DFT results

RPBE//r²SCAN+rVV10 predicts that the etch step (*O)3SiF + HCl(g) + H2O(g) → (*O)2SiClF + *OH + H2O(g) (HCl breaking the Si-O back bond, with H2O as the proton's relay) on amorphous SiO2 with 4.1 OH per nm² (at the Si that starts bonded to F at 1.58, O at 1.60, O at 1.61 and O at 1.63 Å, whose 1.63 Å bond breaks, 1.45 nm² cell) (remark: not checked against measurements; one patch of a glass that a learned potential made; one site of one small amorphous model; the reference surface relaxed to a lower form; the surface is metastable, as it has a lower form) has a total binding energy of the two coadsorbed reactants relative to the free molecules and surface (negative if bound) of -0.13 eV, a reaction energy ΔE_r (free reactants → free products) of -0.64 eV, a reaction energy from separated reactants to separated products at the most favorable site found of -0.76 eV, a reaction energy from separated reactants to adsorbed products of -0.97 eV and an energy required to desorb the volatile reaction product of 0.33 eV. HSE06-D3(BJ)//r²SCAN+rVV10 predicts that the etch step (*Si)2(*SiH)SiH + HF(g) + H2O(g) → (*Si)2(*SiH)SiF + H2(g) + H2O(g) (HF replacing H, with H2O as the proton's relay) on Si(100)-(2×1), with one H on each dimer atom (1.18 nm² cell) (remark: not checked against measurements) has a total binding energy of the two co-adsorbed molecules before reaction (negative if bound) of -0.66 eV, a reaction energy ΔE = E(separated products) − E(separated reactants) of -0.85 eV, a reaction energy from the separated reactants to the adsorbed products, before desorption of -1.23 eV and a combined desorption energy of the two gas-phase products of 0.38 eV. RPBE//r²SCAN+rVV10 gives the etch step (*N)2SiF2 + HF(g) + H2O(g) → (*N)SiF3 + *NH + H2O(g) (HF breaking the Si-N back bond, with H2O as the proton's relay; once the site has reacted with 1 HF) on amorphous Si3N4 with 4.3 F and 4.3 NH per nm² (at the Si that starts bonded to F at 1.58, F at 1.58, N at 1.72 and N at 1.74 Å, whose 1.72 Å bond breaks, 1.16 nm² cell) (remark: not checked against measurements; one patch of a glass that a learned potential made; one site of one small amorphous model; the surface is metastable, as it has a lower form) a total binding energy of the two coadsorbed reactants relative to the free molecules and surface (negative if bound) of -0.51 eV and a reaction energy from separated reactants to separated products at the most favorable site found of -1.19 eV.